Simulation summary

1. (210) HfPtGe surface in Pnma: DFT (r2SCAN) adsorption energy of F by r2SCAN -1.981 eV
2. (11$\bar{2}$6) Zr$_4$O surface in R$\bar{3}$: DFT (r2SCAN) adsorption energy of F by r2SCAN -3.278 eV
3. Ti3GeC2 in P63/mmc, (10-10) surface: DFT (r2SCAN) adsorption energy of F by r2SCAN -1.84 eV
4. Cu$_3$Be in P4/mmm: DFT (r2SCAN) (remark: −1.30 eV on another face) adsorption energy of F by r2SCAN -0.647 eV